crystal, case, functional, remark, total energy minus that of the bulk rutile (P42/mnm) phase [meV per cation], bulk transformation energy from rutile (P42/mnm) to the polymorph from which the slab was cut [meV per cation]
(100) slab in vacuum with 10 cation layers cleaved from bulk α-PbO₂-type TiO₂ (space group Pbcn), "indexing cell: 4.5 × 5.5 × 4.9 Å, adsorbates: none", one-shot HSE06 on r2SCAN+rVV10 orbitals and geometries, not checked against measurements; these methods wrongly put other TiO2 phases below rutile, 205.8, -8.7